formula; case; theory; remark; result
indium zinc oxide (amorphous, 2 In per 1 Zn); "O atom (bonded to 4 In; 2.88 Å from the defect) at interstitial H (charge +1; as a hydroxyl; nearest metals Zn at 2.4 Å, In at 2.6 Å, In at 2.7 Å, In at 2.7 Å and Zn at 3.0 Å)"; r2SCAN meta-GGA; "not checked against measurements; a learned potential made the glass; includes a lasting rearrangement of the glass; without the cell's charged background, about 0.2 eV higher per unit of positive charge; with the core hole its sign may differ"; "O 1s binding energy shift in the initial-state approximation, relative to the O mean in the pristine film -0.15 eV; O 1s binding energy shift in the initial-state approximation, relative to the same atom without the defect 0.04 eV"
a-In–Ga–Zn–O with cation ratio In:Ga:Zn = 1:2:1; interstitial H (charge +1); r2SCAN meta-GGA; "not checked against measurements; a learned potential made the glass; without the cell's charged background, about 0.2 eV higher per unit of positive charge; with the core hole its sign may differ; some sites include a lasting rearrangement of the glass"; "ΔBE(O 1s) (initial state, with defect minus without for the same atoms, mean over non-OH O at r ≤ 4 Å from the defect, 32-site average) 0.11 eV; initial-state O 1s ⟨E_B(with defect) − E_B(without defect)⟩ over the same non-OH O atoms within 4 Å of the defect (minimum of 32 sites) -0.02 eV; highest of 32 per-site averages of the initial-state O 1s XPS binding energy shift for non-hydroxyl oxygen within 4 Å of the defect, with respect to the same atoms in its absence 0.26 eV"
a-In–Ga–Zn–O with cation ratio In:Ga:Zn = 2:1:3; "O atom (bonded to 1 In, 1 Ga and 1 Zn; 2.62 Å from the defect) at an O vacancy with one H 3.6 Å away (charge -1; as H on metal; the missing O was bonded to 1 In, 2 Ga and 1 Zn; the metals nearest to the vacant site are Ga at 1.3 Å, In at 1.7 Å, Zn at 2.7 Å, Ga at 3.1 Å and Zn at 3.3 Å)"; r2SCAN meta-GGA; "not checked against measurements; a learned potential made the glass; metals trap two of the electrons, and in HSE06 such forms are almost never as stable as charge +1; without the cell's charged background, about 0.2 eV higher per unit of positive charge; with the core hole its sign may differ"; "O 1s binding energy shift in the initial-state approximation, relative to the O mean in the pristine film -0.36 eV; O 1s binding energy shift in the initial-state approximation, relative to the same atom without the defect -0.11 eV"
gallium zinc oxide (amorphous, 2 Ga per 1 Zn); "O atom (bonded to 2 Ga and 1 Zn; 3.70 Å from the defect) at an O vacancy (charge 0; the missing O was bonded to 3 Ga; nearest metals Ga at 1.4 Å, Ga at 2.2 Å, Ga at 2.8 Å, Zn at 3.3 Å and Ga at 3.3 Å)"; r2SCAN meta-GGA; "not checked against measurements; a learned potential made the glass; with the core hole its sign may differ"; "O 1s binding energy shift in the initial-state approximation, relative to the O mean in the pristine film 0.36 eV; O 1s binding energy shift in the initial-state approximation, relative to the same atom without the defect 0.06 eV"
indium zinc oxide (amorphous, 1 In per 5 Zn); "O atom (bonded to 4 Zn; 2.86 Å from the defect) at an O vacancy (charge 0; the missing O was bonded to 2 In and 2 Zn; nearest metals Zn at 1.7 Å, In at 1.9 Å, In at 2.3 Å, Zn at 2.3 Å and Zn at 2.9 Å)"; r2SCAN meta-GGA; "not checked against measurements; a learned potential made the glass; it may ionize in a larger cell; with the core hole its sign may differ"; "O 1s binding energy shift in the initial-state approximation, relative to the O mean in the pristine film 0.16 eV; O 1s binding energy shift in the initial-state approximation, relative to the same atom without the defect 0.28 eV"
gallium zinc oxide (amorphous, 5 Ga per 1 Zn); "O atom (bonded to 3 Ga; 3.39 Å from the defect) at interstitial H (charge -1; as a hydroxyl; nearest metals Zn at 2.5 Å, Ga at 2.5 Å, Ga at 2.5 Å, Ga at 2.6 Å and Ga at 2.8 Å)"; r2SCAN meta-GGA; "not checked against measurements; a learned potential made the glass; metals trap two of the electrons; includes a lasting rearrangement of the glass; without the cell's charged background, about 0.2 eV higher per unit of positive charge; with the core hole its sign may differ"; "O 1s binding energy shift in the initial-state approximation, relative to the O mean in the pristine film -0.04 eV; O 1s binding energy shift in the initial-state approximation, relative to the same atom without the defect -0.08 eV"
amorphous In-Ga oxide (In:Ga = 1:5); "O atom (bonded to 3 Ga; 3.16 Å from the defect) at an O vacancy holding two H (charge +2; as one H on metal and a hydroxyl; the missing O was bonded to 3 Ga; nearest metals Ga at 1.9 Å, Ga at 2.2 Å, Ga at 2.3 Å, In at 3.5 Å and Ga at 3.7 Å)"; r2SCAN meta-GGA; "not checked against measurements; a learned potential made the glass; without the cell's charged background, about 0.2 eV higher per unit of positive charge; with the core hole its sign may differ"; "O 1s binding energy shift in the initial-state approximation, relative to the O mean in the pristine film 0.33 eV; O 1s binding energy shift in the initial-state approximation, relative to the same atom without the defect 0.28 eV"
In₂O₃ with an amorphous structure; "O atom (bonded to 4 In; 2.91 Å from the defect) at interstitial H (charge -1; as H on metal; nearest metals In at 1.9 Å, In at 2.7 Å, In at 2.9 Å, In at 3.1 Å and In at 3.2 Å)"; r2SCAN meta-GGA; "not checked against measurements; a learned potential made the glass; usually not the lowest form at this charge; without the cell's charged background, about 0.2 eV higher per unit of positive charge; with the core hole its sign may differ"; "O 1s binding energy shift in the initial-state approximation, relative to the O mean in the pristine film 0.20 eV; O 1s binding energy shift in the initial-state approximation, relative to the same atom without the defect 0.04 eV"
indium gallium oxide (amorphous, 2 In per 1 Ga); "O atom (bonded to 2 In and 2 Ga; 2.51 Å from the defect) at an O vacancy holding two H (charge 0; as two H on metals; the missing O was bonded to 1 In and 2 Ga; nearest metals Ga at 1.9 Å, Ga at 2.0 Å, In at 2.5 Å, In at 3.1 Å and In at 3.3 Å)"; r2SCAN meta-GGA; "not checked against measurements; a learned potential made the glass; with the core hole its sign may differ"; "O 1s binding energy shift in the initial-state approximation, relative to the O mean in the pristine film 0.54 eV; O 1s binding energy shift in the initial-state approximation, relative to the same atom without the defect 0.10 eV"
indium zinc oxide (amorphous, 1 In per 1 Zn); "O atom (bonded to 2 In and 2 Zn; 1.84 Å from the defect) at interstitial H (charge +1; as a hydroxyl; nearest metals In at 2.4 Å, Zn at 2.4 Å, In at 2.7 Å, Zn at 2.7 Å and In at 2.7 Å)"; r2SCAN meta-GGA; "not checked against measurements; a learned potential made the glass; without the cell's charged background, about 0.2 eV higher per unit of positive charge; with the core hole its sign may differ"; "O 1s binding energy shift in the initial-state approximation, relative to the O mean in the pristine film -0.38 eV; O 1s binding energy shift in the initial-state approximation, relative to the same atom without the defect 0.21 eV"
amorphous Ga-Zn oxide (Ga:Zn = 1:2); "O atom (bonded to 1 Ga and 3 Zn; 2.90 Å from the defect) at an O vacancy (charge +2; the missing O was bonded to 1 Ga and 3 Zn; nearest metals Zn at 2.5 Å, Zn at 2.7 Å, Zn at 2.8 Å, Zn at 2.9 Å and Ga at 3.0 Å)"; r2SCAN meta-GGA; "not checked against measurements; a learned potential made the glass; includes a lasting rearrangement of the glass; without the cell's charged background, about 0.2 eV higher per unit of positive charge; with the core hole its sign may differ"; "O 1s binding energy shift in the initial-state approximation, relative to the O mean in the pristine film 0.09 eV; O 1s binding energy shift in the initial-state approximation, relative to the same atom without the defect -0.05 eV"
a-In–Ga–Zn–O with cation ratio In:Ga:Zn = 1:4:1; "O atom (bonded to 3 Ga; to 1 In and 2 Ga without the defect; 2.32 Å from the defect) at an O vacancy holding two H (charge 0; as two H on metals; the missing O was bonded to 1 In, 1 Ga and 2 Zn; nearest metals Zn at 1.9 Å, Zn at 2.0 Å, In at 2.2 Å, Ga at 2.3 Å and Ga at 3.6 Å)"; r2SCAN meta-GGA; "not checked against measurements; a learned potential made the glass; includes a lasting rearrangement of the glass; with the core hole its sign may differ"; "O 1s binding energy shift in the initial-state approximation, relative to the O mean in the pristine film 0.47 eV; O 1s binding energy shift in the initial-state approximation, relative to the same atom without the defect -0.11 eV"
a-In–Ga–Zn–O with cation ratio In:Ga:Zn = 3:1:1; "O atom (bonded to 4 In; 3.22 Å from the defect) at an O vacancy holding two H (charge +2; as one H on metal and a hydroxyl; the missing O was bonded to 1 In and 2 Ga; nearest metals Ga at 1.9 Å, Ga at 2.2 Å, In at 2.8 Å, In at 3.4 Å and In at 3.5 Å)"; r2SCAN meta-GGA; "not checked against measurements; a learned potential made the glass; without the cell's charged background, about 0.2 eV higher per unit of positive charge; with the core hole its sign may differ"; "O 1s binding energy shift in the initial-state approximation, relative to the O mean in the pristine film 0.42 eV; O 1s binding energy shift in the initial-state approximation, relative to the same atom without the defect 0.30 eV"
a-In–Ga–Zn–O with cation ratio In:Ga:Zn = 2:1:1; "O atom (bonded to 3 In and 1 Ga; 2.62 Å from the defect) at an O vacancy (charge 0; the missing O was bonded to 1 In, 2 Ga and 1 Zn; nearest metals Ga at 1.6 Å, Ga at 1.6 Å, In at 2.2 Å, Zn at 2.4 Å and In at 3.7 Å)"; r2SCAN meta-GGA; "not checked against measurements; a learned potential made the glass; with the core hole its sign may differ"; "O 1s binding energy shift in the initial-state approximation, relative to the O mean in the pristine film 1.23 eV; O 1s binding energy shift in the initial-state approximation, relative to the same atom without the defect 0.14 eV"
a-In–Ga–Zn–O with cation ratio In:Ga:Zn = 3:1:2; "O atom (bonded to 1 Ga and 3 Zn; 3.87 Å from the defect) at an O vacancy (charge +2; the missing O was bonded to 3 In; nearest metals In at 2.5 Å, In at 2.6 Å, In at 3.0 Å, Zn at 3.2 Å and Zn at 3.4 Å)"; r2SCAN meta-GGA; "not checked against measurements; a learned potential made the glass; without the cell's charged background, about 0.2 eV higher per unit of positive charge; with the core hole its sign may differ"; "O 1s binding energy shift in the initial-state approximation, relative to the O mean in the pristine film -0.39 eV; O 1s binding energy shift in the initial-state approximation, relative to the same atom without the defect -0.12 eV"
a-In–Ga–Zn–O with cation ratio In:Ga:Zn = 1:3:2; "O atom (neighbours Ga at 1.81 Å (which has 4 O), Zn at 1.93 Å (4 O), Zn at 1.95 Å (4 O); 2.73 Å from the defect) at an O vacancy with one H 3.6 Å away (charge -1; as H on metal; the missing O was bonded to 1 Ga and 3 Zn; the metals nearest to the vacant site are Zn at 1.2 Å, Ga at 1.6 Å, Zn at 2.4 Å, Ga at 3.0 Å and Ga at 3.5 Å)"; r2SCAN meta-GGA; "not checked against measurements; a learned potential made the glass; metals trap two of the electrons, and in HSE06 such forms are almost never as stable as charge +1; without the cell's charged background, about 0.2 eV higher per unit of positive charge; with the core hole its sign may differ"; "O 1s binding energy shift in the initial-state approximation, relative to the O mean in the pristine film -0.71 eV; O 1s binding energy shift in the initial-state approximation, relative to the same atom without the defect -1.07 eV"